Simulation summary

Compound & Symmetry & Functional & Remark & MgMoN$_{2}$–MgWN$_{2}$ mixing energy (P63/mmc endmembers as reference) [meV per atom] \\
\hline
Mg$_{4}$MoW$_{3}$N$_{8}$ & Imm2 & DFT-LDA & doubtful: it includes the strain energy of another functional's geometry & -1.715 \\
Mg2MoWN4 & C2/m & HSE06 hybrid DFT & doubtful: it includes the strain energy of another functional's geometry & -4.070 \\